{"formula": "AlNb₂Sb₃", "sg": "P4̄m2", "xc": "MACE-MPA-0 (machine-learned potential)", "elastic constant C44 [GPa]": 80.30, "Poisson's ratio (Hill average)": 0.274, "longitudinal speed of sound in a polycrystal [km/s]": 5.675, "transverse speed of sound in a polycrystal [km/s]": 3.167, "elastic Debye temperature [K]": 383.8}
{"formula": "Ba₃SiSe₄O", "sg": "R3m", "xc": "MACE-MPA-0 (machine-learned potential)", "elastic constant C44 [GPa]": 14.37, "highest zone-centre vibration of the computed cell [cm⁻¹]": 838.2, "Poisson's ratio (Hill average)": 0.302, "longitudinal speed of sound in a polycrystal [km/s]": 3.426, "transverse speed of sound in a polycrystal [km/s]": 1.825, "elastic Debye temperature [K]": 192.2}
{"formula": "AlNiZr", "sg": "P6₃/mmc", "xc": "PET-OMat-S (machine-learned potential)", "elastic constant C44 [GPa]": 59.54, "Poisson's ratio (Hill average)": 0.343}
{"formula": "BiYSc₆O₁₂", "sg": "R3̄", "xc": "MACE-MPA-0 (machine-learned potential)", "elastic constant C44 [GPa]": 67.37, "Poisson's ratio (Hill average)": 0.318, "longitudinal speed of sound in a polycrystal [km/s]": 6.798, "transverse speed of sound in a polycrystal [km/s]": 3.511, "elastic Debye temperature [K]": 493.4}
{"formula": "Ti6SnSb2", "sg": "P-62m", "xc": "PBEsol", "elastic constant C44 [GPa]": 52.54, "Poisson's ratio (Hill average)": 0.355, "longitudinal speed of sound in a polycrystal [km/s]": 5.186, "transverse speed of sound in a polycrystal [km/s]": 2.456, "elastic Debye temperature [K]": 311.1}
{"formula": "ZnBaAsH", "sg": "P4/nmm", "xc": "PET-MAD-S 1.6 (machine-learned potential)", "elastic constant C44 [GPa]": 34.19, "Poisson's ratio (Hill average)": 0.208, "longitudinal speed of sound in a polycrystal [km/s]": 3.881, "transverse speed of sound in a polycrystal [km/s]": 2.357, "elastic Debye temperature [K]": 279.7}
{"formula": "ZnAgTi₂", "sg": "I4/mmm", "xc": "PET-OMat-S (machine-learned potential)", "elastic constant C44 [GPa]": 71.95, "Poisson's ratio (Hill average)": 0.349, "longitudinal speed of sound in a polycrystal [km/s]": 4.586, "transverse speed of sound in a polycrystal [km/s]": 2.207, "elastic Debye temperature [K]": 290.0}
{"formula": "GaFe₂Ge", "sg": "Fm3̄m", "xc": "PBEsol", "elastic constant C44 [GPa]": 90.13, "Poisson's ratio (Hill average)": 0.315, "longitudinal speed of sound in a polycrystal [km/s]": 5.962, "transverse speed of sound in a polycrystal [km/s]": 3.097, "elastic Debye temperature [K]": 457.3}
{"formula": "InAuHf", "sg": "F4̄3m", "xc": "PBEsol", "elastic constant C44 [GPa]": 69.00, "Poisson's ratio (Hill average)": 0.301, "longitudinal speed of sound in a polycrystal [km/s]": 4.039, "transverse speed of sound in a polycrystal [km/s]": 2.155, "elastic Debye temperature [K]": 256.7}
{"formula": "AgNiMg₂", "sg": "Fm3̄m", "xc": "r2SCAN", "elastic constant C44 [GPa]": 59.65, "Poisson's ratio (Hill average)": 0.322, "longitudinal speed of sound in a polycrystal [km/s]": 4.775, "transverse speed of sound in a polycrystal [km/s]": 2.446, "elastic Debye temperature [K]": 325.0}
{"formula": "SnCuRuMg", "sg": "F4̄3m", "xc": "BEEF-vdW", "elastic constant C44 [GPa]": 71.65, "Poisson's ratio (Hill average)": 0.374}
{"formula": "Cu₄CaP₂", "sg": "R3̄m", "xc": "MACE-MPA-0 (machine-learned potential)", "elastic constant C44 [GPa]": 36.72, "Poisson's ratio (Hill average)": 0.334, "longitudinal speed of sound in a polycrystal [km/s]": 5.105, "transverse speed of sound in a polycrystal [km/s]": 2.547, "elastic Debye temperature [K]": 345.4}